First-principles data

| Crystal | System | Theory | Remark | Adsorption energy (negative if bound) [eV] |
|---|---|---|---|---|
| AlMe adsorbed on α-cristobalite SiO2(101) with 4.9 single silanols per nm² | adsorbed as the whole molecule, 0.61 per square nanometre | RPBE-D3//r2SCAN+rVV10 | the same calculation in r2SCAN+rVV10 missed its lab check | -0.55 |